Computed values

tetragonal Ba3ZrTi2O9 in P4mm, no. 99, uniaxially strained by +2% along [100] | PBEsol | calculated direct gap Eg,dir: 1.946 eV
rhombohedral Co3AsO4F3 in R3, no. 146 | r2SCAN | largest local magnetic moment (spin contribution): 2.690 μ_B